low-density a-InGaZnO4 model with ρ = 5.53 g·cm⁻³, Zn atom (bonded to 5 O; 2.48 Å from the defect) at interstitial H (charge -1; as a hydroxyl; nearest metals Ga at 2.4 Å, Zn at 2.5 Å, In at 3.1 Å, Ga at 3.4 Å and Zn at 3.6 Å) by r²SCAN (remark: not checked against measurements; a learned potential made the glass; metals trap two of the electrons, and in HSE06 such forms are almost never as stable as charge +1; includes a lasting rearrangement of the glass; without the cell's charged background, about 0.2 eV higher per unit of positive charge; with the core hole its sign may differ) => initial-state Zn 1s binding-energy shift (relative to its element's mean in the defect-free film) -0.13 eV, initial-state Zn 1s binding-energy shift (relative to the same atom without the defect) 0.32 eV